Simulation summary

Li₂GaMnSe₄ (P2/m, #10), NSP calculation by LDA -> density of states within about 0.4 eV of the Fermi level 0.817 states/eV per atom